Within r²SCAN with semicore states, an O atom (bonded to 1 In, 1 Ga and 1 Zn at 1.85 to 2.08 Å) in low-density amorphous InGaZnO4 (5.24 g/cm³) (quenched structure 4, no defects) (remark: such values missed their lab check; a learned potential made the glass) is found to have a quadrupole coupling C_Q of ¹⁷O of 5.47 MHz.